DFT results

At the r²SCAN level, Y3PdIn2Al3 intermetallic (space group #189) shows a main component Vzz of the EFG tensor at Y of -3.87 ×10²¹ V/m², an Y quadrupolar asymmetry parameter ηQ of 0.46, a main component Vzz of the EFG tensor at Pd of -0.91 ×10²¹ V/m², a Pd quadrupolar asymmetry parameter ηQ of 0.00, a magnitude of e²qQ/h at the Pd site of 14.6 MHz and a highest NQR transition frequency for Pd of 4.38 MHz.
According to r²SCAN, lanthanum sulfate (La2(SO4)3) (space group #167) has a main component Vzz of the EFG tensor at La of 2.83 ×10²¹ V/m², a La quadrupolar asymmetry parameter ηQ of 0.00, a magnitude of e²qQ/h at the La site of 14.1 MHz, a highest NQR transition frequency for La of 3.02 MHz, a main component Vzz of the EFG tensor at S of 0.32 ×10²¹ V/m² and a S quadrupolar asymmetry parameter ηQ of 0.06.
According to r²SCAN, B2CNi2Tb (space group #139) has a main component Vzz of the EFG tensor at Ni of 2.77 ×10²¹ V/m², a Ni quadrupolar asymmetry parameter ηQ of 0.00, a magnitude of e²qQ/h at the Ni site of 10.9 MHz, a highest NQR transition frequency for Ni of 5.43 MHz, a main component Vzz of the EFG tensor at B of -1.22 ×10²¹ V/m² and a B quadrupolar asymmetry parameter ηQ of 0.00.
At the r²SCAN level, Ti3S4 (space group P63/m) shows a main component Vzz of the EFG tensor at Ti of 2.56 ×10²¹ V/m², a Ti quadrupolar asymmetry parameter ηQ of 0.81, a magnitude of e²qQ/h at the Ti site of 15.3 MHz and a highest NQR transition frequency for Ti of 3.05 MHz.
At the r²SCAN level, HgGa2SeS3 (space group P1) shows a main component Vzz of the EFG tensor at Se of -16.5 ×10²¹ V/m² and a Se quadrupolar asymmetry parameter ηQ of 0.42.
According to r²SCAN, TaWMo2 intermetallic (space group #44) has a main component Vzz of the EFG tensor at Ta of 2.53 ×10²¹ V/m², a Ta quadrupolar asymmetry parameter ηQ of 0.06, a magnitude of e²qQ/h at the Ta site of 194 MHz, a highest NQR transition frequency for Ta of 41.6 MHz, a main component Vzz of the EFG tensor at W of 1.85 ×10²¹ V/m² and a W quadrupolar asymmetry parameter ηQ of 0.67.
According to r²SCAN+rVV10, C13H18BF4NO2 (space group P21) has a main component Vzz of the EFG tensor at B of -0.28 ×10²¹ V/m², a B quadrupolar asymmetry parameter ηQ of 0.41, a magnitude of e²qQ/h at the B site of 0.279 MHz, a highest NQR transition frequency for B of 0.143 MHz, a main component Vzz of the EFG tensor at N of 1.47 ×10²¹ V/m² and a N quadrupolar asymmetry parameter ηQ of 0.60.
At the r²SCAN level, Al3HfNiRh2Zr2 (space group #38) shows a main component Vzz of the EFG tensor at Hf of 12.4 ×10²¹ V/m², a Hf quadrupolar asymmetry parameter ηQ of 0.29, a magnitude of e²qQ/h at the Hf site of 1008 MHz, a highest NQR transition frequency for Hf of 214 MHz, a main component Vzz of the EFG tensor at Zr of 4.68 ×10²¹ V/m² and a Zr quadrupolar asymmetry parameter ηQ of 0.50.
According to r²SCAN, the strontium cobalt germanide SrCoGe2 (space group #166) has a main component Vzz of the EFG tensor at Sr of -0.06 ×10²¹ V/m², a Sr quadrupolar asymmetry parameter ηQ of 0.00, a magnitude of e²qQ/h at the Sr site of 0.447 MHz, a highest NQR transition frequency for Sr of 0.075 MHz, a main component Vzz of the EFG tensor at Co of 5.68 ×10²¹ V/m² and a Co quadrupolar asymmetry parameter ηQ of 0.00.
According to r²SCAN+U, CaFeSiO4·H2O (space group #9) has a main component Vzz of the EFG tensor at Si of 1.57 ×10²¹ V/m² and a Si quadrupolar asymmetry parameter ηQ of 0.81.
According to r²SCAN, the sodium chromium iridium sulfide Na4CrIr3S8 (space group #166) has a main component Vzz of the EFG tensor at Cr of 2.08 ×10²¹ V/m², a Cr quadrupolar asymmetry parameter ηQ of 0.01, a magnitude of e²qQ/h at the Cr site of 7.53 MHz and a highest NQR transition frequency for Cr of 3.77 MHz.
According to r²SCAN, olivine GeNaO4Y has a main component Vzz of the EFG tensor at Na of 1.23 ×10²¹ V/m², a Na quadrupolar asymmetry parameter ηQ of 0.36, a magnitude of e²qQ/h at the Na site of 3.10 MHz, a highest NQR transition frequency for Na of 1.58 MHz, a main component Vzz of the EFG tensor at Y of 7.58 ×10²¹ V/m² and an Y quadrupolar asymmetry parameter ηQ of 0.52.